Calculated properties

According to DFT (PBEsol), BaHgSbH (P4/nmm) has a phonon-limited temperature coefficient of resistivity α (300 K) of 0.35 % per K.
At the DFT (PBEsol) level, LiAu3 (Pm-3m) shows a phonon-limited temperature coefficient of resistivity α (300 K) of 0.35 % per K.
According to DFT (PBEsol), GaSrN (#129) has a phonon-limited temperature coefficient of resistivity α (300 K) of 0.37 % per K.
At the DFT (PBEsol) level, AlLa (#63) shows a phonon-limited temperature coefficient of resistivity α (300 K) of 0.35 % per K.
At the DFT (PBEsol) level, Ru2YbP2 (#139) shows a phonon-limited temperature coefficient of resistivity α (300 K) of 0.39 % per K.
According to DFT (PBEsol), SrRuBH (P4/nmm) has a phonon-limited temperature coefficient of resistivity α (300 K) of 0.39 % per K.
At the DFT (PBEsol) level, B1 lanthanum monotelluride shows a phonon-limited temperature coefficient of resistivity α (300 K) of 0.34 % per K.
According to DFT (PBEsol), Co4Ca3Si4 (#217) has a phonon-limited temperature coefficient of resistivity α (300 K) of 0.40 % per K.